Calculations on Hf migration in bulk fcc Rh with r²SCAN (remark: this method missed its lab check) yield a migration barrier of the pair of substitutional Hf and a vacancy on Rh sites of 1.88 eV.

Calculations on interphase-boundary diffusion of Hf along coincidence-matched Rh(111)/O-terminated α-quartz SiO2(0001) (13:4 lattice match, 13.9° rotation, strains of -1.5% and -1.5% in SiO2) with GGA-PBEsol (remark: the same calculation in r2SCAN missed its lab check; an idealized interface; metastable, as the host can rebuild around the defect) yield a migration barrier of the pair of substitutional Hf and a vacancy on Rh sites (along [-101]) of 2.48 eV, a migration barrier of the pair of substitutional Hf and a vacancy on Rh sites (along [1-21]) of 2.48 eV, a migration barrier of the Hf interstitial or interstitialcy (along [-101]) of 2.13 eV and a migration barrier of the Hf interstitial or interstitialcy (along [1-21]) of 2.13 eV.

Calculations on Hf diffusion along the Rh(111)/Al-terminated α-Al2O3(0001) coincidence interface (3:1 lattice match, 30° rotation, strains of -2.2% and -2.2% in Al2O3) with r²SCAN (remark: this method missed its lab check; an idealized interface; the cell's two interfaces act on each other across the thin layer) yield a migration barrier of the pair of substitutional Hf and a vacancy on Rh sites (along [-101]) of 1.87 eV and a migration barrier of the pair of substitutional Hf and a vacancy on Rh sites (along [1-21]) of 1.87 eV.